DFT results

PdTl2 (I4/mcm) was studied in r2SCAN, where its calculated density equals 12.66 g/cm3, its signed distance to the hull of all other phases (positive above) equals 3 meV/atom, its cohesive energy Ec equals 2.92 eV/atom and its DOS at EF equals 0.40 per eV per atom.